Computed values

Task: estimate the r2SCAN+rVV10//rev-vdW-DF2 result for the reaction SiH3CH3* → CH3* + SiH3* on Ni-terminated δ-Ni2Si(100) (axes b < a < c) precovered with 2.9 PF3 per nm² (1.05 nm² cell) (remark: the same calculation in rev-vdW-DF2 missed its lab check on clean surfaces' barriers; the barrier may be too high, as the path starts above the reactants' lowest state; the layer rearranges into a higher form than its reference, and a lower one may exist).
Answer: energy of the transition state relative to the gas-phase reactant -0.52 eV

Q: What does r²SCAN give for the Cl_{O}–Ga_{Al} center in corundum (aluminum oxide) (charge +1)?
A: The Bader charge of Al (one atom 3.5 Å from the defect's centre) is 2.52 e, the Bader charge of O (one atom 3.6 Å from the defect's centre) is -1.68 e, the Bader charge of O (one atom 3.8 Å from the defect's centre) is -1.67 e, the Bader charge of O (one atom 3.9 Å from the defect's centre) is -1.68 e and the Bader charge of O (one atom 4.7 Å from the defect's centre) is -1.68 e.

Q: What does RPBE//r2SCAN+rVV10 give for the removal of one surface atom as CH2(g) on diamond(100)-(2×1) with one H per dimer atom, HCl coverage 1.0 nm⁻² (1.01 nm² cell) (remark: not checked against measurements; a rebuilt layer, which a real surface needn't reach; an upper bound)?
A: The removal energy (at the easiest site found, with any ligands taken from the surface) is 5.05 eV.

Task: estimate the transition-state theory on RPBE with r2SCAN+rVV10's prefactor result for a single Sn adatom at an A step (with a square microfacet) of Zn(0001) (remark: the same calculation in r2SCAN+rVV10 missed its lab check on barriers; the prefactor is assumed, and may be tenfold off; only a scale, as the barrier is under 3 kT).
Answer: rate per path of descending the step by exchange (25 °C) 2.1e+12 s⁻¹, rate per path of descending the step by exchange (100 °C) 2.1e+12 s⁻¹, rate per path of descending the step by exchange (250 °C) 2.1e+12 s⁻¹ and rate per path of descending the step by exchange (400 °C) 2.1e+12 s⁻¹

Q: What does r²SCAN give for P_{O} in ZnO (zinc oxide) (net spin 0 μB at charge +7 and 1 μB at charge +6) (remark: it has rearranged away from the named sites; the same atoms are lower as another defect; an unsure charge correction; one vibration describes it poorly; one charge would lose its carrier to a band; from an extrapolated curve; such values missed their lab check)?
A: The Huang Rhys factor (charge +6, from the geometry of charge +7) is 41.

Q: What does HSE06 give for an interface-adjacent O vacancy for o-Hf₀.₅Zr₀.₅O₂(100) on a-SiO₂ (0.3 Å into the orthorhombic Hf0.5Zr0.5O2 from interface 2) (remark: one site in one model; a metastable level; the defect moves or rebonds away from this site; this method missed its lab check)?
A: The transition level above valence band of orthorhombic Hf0.5Zr0.5O2 (+2/+1) is 4.43 eV and the transition level above valence band of orthorhombic Hf0.5Zr0.5O2 (+1/0) is 3.24 eV.

Q: What does PBEsol give for the band of the Si-O stretch of O bonded to La and Si (the higher in wavenumber of 2 such; one mode per cell) at the reacting site before the step La-O-H* + HfCl4 → La-O-HfCl3* + HCl (earlier: LaCp3 binds at O-H and loses Cp as CpH, then H2O replaces the grafted group's Cp with OH, releasing CpH (twice)) on (101)-oriented alpha-cristobalite SiO₂ with 4.9 Q3 Si-OH surface sites per nm² (1.6 nm² cell) (remark: other bonds also changed, which the equation doesn't show)?
A: The mean length of the stretching bonds is 1.588 Å.

Q: What does optB86b-vdW on r2SCAN geometries give for vacancy-mediated migration of niobium in Al1 Ir1 in Pm-3m (on Ir's site, paired with a vacancy of Ir) (remark: not checked against measurements; an upper bound; activation energies built on it missed their lab check)?
A: The migration barrier (in all three dimensions) is 4.49 eV and the top of the highest hop in which the guest moves (above the lowest guest-vacancy pair) is 3.16 eV.

Task: estimate the PBEsol ΔSCF on HSE06 geometries result for a Hf atom (bonded to 6 O at 2.05 to 2.14 Å; 2.3 Å from the defect's centre; 1.2 Å into the amorphous HfO2 from the interface) at an O vacancy (charge +2; 0.7 Å into the amorphous In3GaZn2O8 from the interface) in a stack of amorphous HfO2 on amorphous In3GaZn2O8 (remark: atoms' shifts narrowly missed their lab check; one small model of the interface; the frozen core made Hf's shifts 21% too large in test molecules).
Answer: core-level Hf 4f binding-energy shift (relative to the mean line inside the amorphous HfO2 without the defect) 0.31 eV, initial-state part of the Hf 4f shift (relative to the mean line inside the amorphous HfO2 without the defect) 0.31 eV and final-state (screening) part of the Hf 4f shift (relative to the mean line inside the amorphous HfO2 without the defect) 0.00 eV

Q: What does LAK on r2SCAN geometries give for a Zn atom (neighbours O at 1.86, 1.87 and 1.92 Å; nearest metal Zn at 2.75 Å; 2.21 Å from the defect) at an O vacancy (charge +2; the missing O was bonded to 4 Zn; nearest metals Zn at 2.2 Å, Zn at 2.2 Å, Zn at 2.3 Å, Zn at 2.6 Å and In at 2.9 Å) in amorphous In-Zn oxide (In:Zn = 1:5) (remark: such values missed their lab check; a learned potential made the glass)?
A: The quadrupole coupling C_Q of ⁶⁷Zn is 53.5 MHz and the field-gradient asymmetry η is 0.36.

Task: estimate the DD-RSH-CAM result for Moᵢ in Zn₂SnO₄ (zinc orthostannate) in P4₁22 (remark: a lower state may be missing; less sure for a partly filled d or f shell; an unsure finite-size correction; a charge may not be stable; the host's gap may be too wide; this method missed its lab check).
Answer: transition level above valence band (+6/+5) 1.59 eV and transition level below conduction band (+6/+5) 3.18 eV

Q: What does binary-encounter-Bethe (BEB) theory on Hartree-Fock orbitals with an ωB97M-V threshold give for gaseous Ru(CO)(tBu-dad) (name: carbonyl(1,4-di-tert-butyl-1,4-diazabutadiene)ruthenium) (remark: not checked against measurements; a ground state's spin is unsure)?
A: The total electron-impact ionization cross section at 8 eV is 0.637 Å², the total electron-impact ionization cross section at 10 eV is 1.51 Å², the total electron-impact ionization cross section at 12 eV is 2.65 Å², the total electron-impact ionization cross section at 15 eV is 5.48 Å², the total electron-impact ionization cross section at 20 eV is 12.9 Å² and the total electron-impact ionization cross section at 30 eV is 24.5 Å².